(110)-oriented AgAl2Mn surface (No. 123), d_slab = 7.9 Å by MS-B86bl => work function 4.52 eV
Hf3Pd2NiGaAl2 (Amm2), (010) surface, 18.2 Å film by r²SCAN+rVV10 => density of states within about 0.2 eV of the Fermi level 0.450 states/eV per atom
Pt4Rh (No. 87) by MACE-MPA-0 (machine-learned potential) => volume 15.4 Å³ per atom
(10-11)-oriented Rh4Ru surface (No. 166), d_slab = 4.6 Å by r²SCAN+SOC => density of states within about 0.2 eV of the Fermi level 1.744 states/eV per atom
CrCs2I6Li (No. 164) by DD-r²SCANH => theoretical widest gap near the Fermi level 2.680 eV, theoretical gap between filled and empty levels 2.680 eV, largest spin moment on one atom 3.334 μB
Rb3Se3TaTe (No. 36) by r2SCAN => volume 38.4 Å³ per atom
(110)-oriented H6PtSr2 surface (No. 64), d_slab = 7.7 Å by vdW-DF-cx (remark: doubtful: it includes the strain energy of another functional's geometry) => surface energy 0.82 J/m²
IrMgSc2 (No. 123) by PBEsol => lowest optical phonon at the zone centre (negative if imaginary) 119.6 cm⁻¹